Calculated properties

We ran r2SCAN on Y at a Σ3(110) twist GB in bcc Mo (replacing the least crowded molybdenum atom, one solute atom for every 0.84 nm²) (remark: this method missed its lab check) and found that its E<sub>seg</sub> relative to a substitutional site in bulk Mo (negative if bound) is -0.05 eV.